Computed values

Q: What does rev-vdW-DF2 give for subsurface interstitial O under the N-terminated ε-TaN(10-11) surface (the most weakly bound atom of an adsorbed layer of 4.8 O atoms/nm² (4 per cell), with the others left on the surface, most stable site 2.15 to 4.3 Å deep) (remark: this method missed its lab check on pure metals)?
A: The energy relative to O on the surface is 1.16 eV.